With PBEsol, we obtain for a neutral Ir-on-Ga antisite (next to 4 Ga, 2 Hf and 8 Ir) in HfIr6Ga5 (Immm) (24-atom cell) a D(E) averaged from about 0.4 eV below to about 0.4 eV above EF of 0.394 states/eV per atom. Calculations on AlCu2Ti (P4mm) with r2SCAN+D3(BJ) yield a D(E) averaged from about 0.4 eV below to about 0.4 eV above EF of 0.415 states/eV per atom. Calculations on a neutral missing Ta atom (VTa) in CuTaGe2 (P4/nmm) (periodic cell with 32 atoms) with r2SCAN+SOC yield a D(E) averaged from about 0.4 eV below to about 0.4 eV above EF of 0.252 states/eV per atom. With optB88-vdW, we obtain for Cr3Si-type PtMo3 a D(E) averaged from about 0.4 eV below to about 0.4 eV above EF of 0.995 states/eV per atom. Calculations on GaIn2Sb3 (C2/m) with r2SCAN (remark: doubtful: it relaxed to a cell whose proportions differ from the given one's by over 8%) yield a D(E) averaged from about 0.4 eV below to about 0.4 eV above EF of 0.351 states/eV per atom, a Hill-averaged shear modulus GH of 20.00 GPa, a Young's modulus E in the Hill approximation of 51.58 GPa, a ν_VRH of 0.289, a polycrystalline longitudinal elastic wave velocity vl of 3.178 km s⁻¹ and a S-wave velocity of the polycrystalline material of 1.731 km s⁻¹. Calculations on vanadium replacing Ti (next to 1 Ga, 12 Mn and 3 Ti) in GaMn8Ti3 (P3m1) (1 out of 9) with LDA yield a D(E) averaged from about 0.4 eV below to about 0.4 eV above EF of 1.164 states/eV per atom. With HSE06, we obtain for Sn replacing In (SnIn) in ordered CaZn2In0.5Ga1.5 (P-4m2) (1 out of 4) a D(E) averaged from about 0.4 eV below to about 0.4 eV above EF of 0.265 states/eV per atom. With HSE06, we obtain for Mg replacing Ca (MgCa) in Al9LaCa2 (R-3m) (1 out of 8) a D(E) averaged from about 0.4 eV below to about 0.4 eV above EF of 0.364 states/eV per atom. With r2SCAN, we obtain for Hf replacing Ta (HfTa) in Al2RhTa (P4/mmm) (1 out of 8) a D(E) averaged from about 0.4 eV below to about 0.4 eV above EF of 0.301 states/eV per atom. Calculations on Ti2NbTe6 (C2/m) with optB88-vdW yield a D(E) averaged from about 0.4 eV below to about 0.4 eV above EF of 0.609 states/eV per atom. Calculations on Au substituting for Pt (6-fold site) in PuPt5 (F-43m) (1 in 20) with HSE06 (remark: not the ground state) yield a D(E) averaged from about 0.4 eV below to about 0.4 eV above EF of 0.601 states/eV per atom, a spin polarization near EF of 15.28 % and a max. atomic spin moment ms of 4.697 μ_B. With rVV10, we obtain for TiSn2S2Se4 (Cm) a D(E) averaged from about 0.4 eV below to about 0.4 eV above EF of 0.337 states/eV per atom. Calculations on Ag4Cu (C2/m) with r2SCAN+D4 yield a D(E) averaged from about 0.4 eV below to about 0.4 eV above EF of 0.264 states/eV per atom. Calculations on Al substituting for Rh in NbRh3 (Pm-3m) (4.17% Al) with r2SCAN yield a D(E) averaged from about 0.4 eV below to about 0.4 eV above EF of 0.567 states/eV per atom. Calculations on a neutral Nb-on-Ti antisite in TiNb2Ru4Al (R-3m) (32-atom cell) with EV93 yield a D(E) averaged from about 0.4 eV below to about 0.4 eV above EF of 0.630 states/eV per atom. With r2SCAN, we obtain for Fe replacing Pt (FePt) in AgPtY2 (P4/mmm) (1 out of 8) (remark: doubtful) a D(E) averaged from about 0.4 eV below to about 0.4 eV above EF of 0.700 states/eV per atom, a M_tot per cell of 1.584 μ_B and a max. atomic spin moment ms of 2.549 μ_B. With r2SCAN, we obtain for a neutral Pd-on-Ca antisite defect (PdCa) in PdRhCa2N (P4/mmm) (periodic cell with 40 atoms) a D(E) averaged from about 0.4 eV below to about 0.4 eV above EF of 0.414 states/eV per atom. Calculations on a neutral Mg-on-Sc antisite defect (MgSc) in Sn2Pd4ScMg (R-3m) (periodic cell with 32 atoms) with HSE06 yield a D(E) averaged from about 0.4 eV below to about 0.4 eV above EF of 0.325 states/eV per atom. Calculations on neutral interstitial Al (Al_i) in SnAlTi2 (P4/mmm) (periodic cell with 32 atoms) with LDA yield a D(E) averaged from about 0.4 eV below to about 0.4 eV above EF of 0.769 states/eV per atom. Calculations on a neutral missing In atom (VIn) (site 2 of 2) in ordered Zr3In0.75Ga0.25 (P4/mmm) (periodic cell with 32 atoms) with r2SCAN yield a D(E) averaged from about 0.4 eV below to about 0.4 eV above EF of 0.941 states/eV per atom. With r2SCAN, we obtain for vanadium replacing Ni in B2 AlNi (1 out of 16) a D(E) averaged from about 0.4 eV below to about 0.4 eV above EF of 0.534 states/eV per atom. Calculations on Rh5NiMo4Mg2 (I4/mmm) with r2SCAN yield a D(E) averaged from about 0.4 eV below to about 0.4 eV above EF of 0.636 states/eV per atom and a mixing energy relative to MgMo2Rh3 and MgMo2Ni3 in the P4/mmm structure of 9.740 meV atom⁻¹. With r2SCAN+SOC, we obtain for ordered Ba0.75Sr0.25 (P-6m2) a D(E) averaged from about 0.4 eV below to about 0.4 eV above EF of 1.680 states/eV per atom. With rVV10, we obtain for a neutral Ta-on-Mo antisite in Ta2MoSe4Te2 (P3m1) (36-atom cell) (remark: doubtful: the cells may differ in a second way, such as a distortion that only some of them made, so their differences needn't come from the stated change) a D(E) averaged from about 0.4 eV below to about 0.4 eV above EF of 0.623 states/eV per atom.